ZnAg5 [Cm] by r2SCAN → shortest Ag–Zn distance 2.78 angstrom, NN Ag–Ag separation 2.83 angstrom
Al4V8C3N [P-3m1] by r2SCAN → N(EF) 0.58 per eV per atom